Simulation summary

We ran r2SCAN on orthorhombic Ti₂ZnGeS₆ (Imma) and found that its theoretical least direct gap is 0.15 eV.